First-principles data

r2SCAN ΔSCF on r2SCAN+rVV10 geometries run on clean monoclinic HfO₂(001) surface, C atom (bonded to 3 C, and to Hf of the surface) of intact adsorbed Ru(EtCp)2, coverage 0.95 per nm² (remark: its lab check passed, but had no case like this; the surface is metastable, as it has a lower form; partly dissociated, with a bond stretched by over 18%; a bond of the surface opens; less sure, as electrons probably drifted into a level that the hole pulls down) finished: E_B(C 1s) (adsorbate-free surface E_vac = 0, calibrated to one experimental line) = 289.85 eV
HSE06 (relaxed in HSE06) run on interstitial H in amorphous In-Ga-Mg oxide (In:Ga:Mg = 1:1:1) (remark: a learned potential made the glass; not checked against measurements; the RPA puts such levels lower in energy) finished: width (standard deviation) of the distribution of (+1/-1) transition levels over sites (charge -1 limited to the hydride form) = 0.16 eV
PBEsol ΔSCF on HSE06 geometries run on SiO2 on Si0.5Ge0.5(001) strained to Si, Si atom (bonded to 1 O at 1.68 Å, 1 Ge at 2.41 Å and 2 Si at 2.41 to 2.58 Å; 1.4 Å from the defect's centre; 0.4 Å into the Si0.5Ge0.5 from the interface) at an O vacancy (charge 0; 0.7 Å into the amorphous SiO2 from the interface) in a stack (remark: atoms' shifts narrowly missed their lab check; one small model of the interface; the alloy is an ordered stand-in; the frozen core made Si's shifts 12% too large in test molecules) finished: Si 2p XPS chemical shift relative to the average binding energy inside defect-free Si₀.₅Ge₀.₅ = 1.42 eV, Si 2p initial-state shift with respect to the average binding energy in the interior of the Si₀.₅Ge₀.₅ without the defect = 1.11 eV, Si 2p CLS, final-state term (zero at the mean line inside defect-free Si₀.₅Ge₀.₅) = 0.31 eV
RPBE//r2SCAN+rVV10 run on clean monoclinic ZrO₂(1̄11) surface, ligand transfer O* + SiF4 → O-SiF3* + F*, which hands F to a top Zr atom (originally bonded to 6 O), 1.33 nm² cell (remark: not checked against measurements; the ligand ends on another atom) finished: energy of reaction at the most stable site found, referenced to the separated reactants = -0.78 eV
r²SCAN run on wurtzite ZnO, Pt atom occupying a Zn lattice site (PtZn), in its lowest form at each charge (remark: the spin is unsure; not checked against measurements) finished: Ω_rel for q = +2 with E_F at the valence-band maximum = 13.5 Å³, relaxation volume in charge state +2 with the Fermi level at the conduction band minimum = 16.8 Å³, biaxial strain coefficient of the formation energy ((001) plane, tensile strain positive) in charge state +2, Fermi energy at the valence-band maximum = -216 meV/%, slope of defect formation energy vs. tensile strain, uniaxial stress along [100], charge +2, Fermi level at the valence band edge = -57 meV/%
harmonic transition-state theory on RPBE//rev-vdW-DF2 run on dissociation of Al(N(CH₃)₂)2Cl* into Al(N(CH₃)₂)2* and Cl* on Al/Ru-terminated RuAl(110) finished: 200 °C forward rate constant, log10(k/s⁻¹) = 8.0, 300 °C forward rate constant, log10(k/s⁻¹) = 8.9, 400 °C forward rate constant, log10(k/s⁻¹) = 9.6, log10(k_rev/s⁻¹) at 300 °C, per site at unit coverages = 13.1, log10 of the reaction probability per incident gas molecule at 300 °C = -1.4
r²SCAN run on amorphous InGaZnO₄, Zn atom (bonded to 3 O; 3.94 Å from the defect) at an O vacancy (charge +2; the missing O was bonded to 3 In; nearest metals In at 2.1 Å, In at 2.2 Å, In at 2.4 Å, Ga at 3.2 Å and In at 3.3 Å) (remark: not checked against measurements; a learned potential made the glass; without the cell's charged background, about 0.2 eV higher per unit of positive charge; with the core hole its sign may differ) finished: initial-state Zn 1s core-level binding energy shift relative to the Zn average in the defect-free film = 0.91 eV, defect-induced initial-state shift in the Zn 1s binding energy of the same atom = 0.11 eV
rev-vdW-DF2//r2SCAN+rVV10 run on Ge(110):H (1 H per top Ge), etch step (*Ge)(*GeH)2GeH + CF2(g) → (*Ge)(*GeH)GeH-CF2-*GeH (CF2 inserting into the Ge-Ge chain bond), 1.36 nm² cell (remark: r2SCAN+rVV10 missed its lab check on barriers; a barrierless path may exist) finished: activation barrier relative to the adsorbed reactants = 0.52 eV, transition-state energy relative to the separated reactants = 0.37 eV, reverse barrier = 1.52 eV, overall activation energy (maximum energy increase from any state to any subsequent state) = 0.52 eV